Crystal  Case  Functional  Remark  Isotropic ¹⁷O hyperfine coupling [MHz]  Principal ¹⁷O hyperfine value (smallest in size) [MHz]  Principal ¹⁷O hyperfine value (middle in size) [MHz]  Principal ¹⁷O hyperfine value (largest in size) [MHz]
amorphous InGaZnO4 (cooled at 270 K/ps)  O atom (neighbours Zn at 1.95 Å (which has 4 O), Zn at 1.97 Å (4 O), In at 2.21 Å (4 O), In at 2.49 Å (5 O); 3.15 Å from the defect) at an O vacancy (charge +1; the missing O was bonded to 1 In and 2 Zn; nearest metals Zn at 1.7 Å, In at 1.9 Å, Zn at 2.3 Å, In at 3.3 Å and Zn at 3.3 Å)  r2SCAN  not checked against measurements; a learned potential made the glass; it may ionize in a larger cell; this form is never the stable one in HSE06  -79.0  -64.0  -64.0  -110